Calculated properties

Ni2GeSi (space group Pmmn) by r2SCAN -> ρ 7.45 g/cm^3, energy above the lowest-energy combination of other phases 132 meV atom⁻¹, atomization energy per atom 4.73 eV atom⁻¹, total DOS at the Fermi energy 0.29 per eV per atom
Rb3Y18Sn4Se17 (space group C2/m) by PBEsol -> ρ 5.58 g/cm^3, energy above the lowest-energy combination of other phases 15 meV atom⁻¹, total DOS at the Fermi energy 0.28 per eV per atom
Ta2NbN3 (space group P-6, #174) by r2SCAN -> ρ 12.05 g/cm^3, energy above the lowest-energy combination of other phases -1 meV atom⁻¹, atomization energy per atom 7.44 eV atom⁻¹, total DOS at the Fermi energy 0.09 per eV per atom
ReCu3As2Se2 (space group Cmm2, #35) by r2SCAN -> ρ 6.72 g/cm^3, energy above the lowest-energy combination of other phases 46 meV atom⁻¹, atomization energy per atom 3.89 eV atom⁻¹